{"formula": "triclinic CrV₃Sb₂(PO₄)₆", "sg": "P1", "xc": "HSE06", "max. abs. magnetic moment per Cr atom (within atomic spheres) [μB]": 2.38, "max. abs. magnetic moment per V atom (within atomic spheres) [μB]": 1.55}
{"formula": "La2FePdO6", "sg": "C2/m", "xc": "HSE06", "max. abs. magnetic moment per Fe atom (within atomic spheres) [μB]": 3.93, "max. abs. magnetic moment per Pd atom (within atomic spheres) [μB]": 0.45}